Computed values

[PBEsol] Ti4N4Cl3Br, sheet (remark: doubtful): ionization potential = 6.46 eV
[LDA] MgCdZn2O4 in Cm (remark: doubtful: it includes the strain energy of another functional's geometry): formation energy = -1.84 eV per atom
[r2SCAN] AsSb3Se3Te3, sheet: theoretical smallest direct gap = 0.874 eV
[LDA] ZnCdO2 in Cm, monoclinic, Cm order with 50% unlike pairs (remark: doubtful: it includes the strain energy of another functional's geometry): energy relative to the Cm order with 58% unlike pairs = 22.28 meV/atom